Task: estimate the r²SCAN+U shifted to the HSE06 gap result for monoclinic CaNi₃(P₂O₇)₂ (#14).
Answer: refractive index along the b axis at 589 nm 1.71, refractive index n at 33° from [100] (λ = 589 nm) 1.72 and refractive index (589 nm, 11° from c) 1.73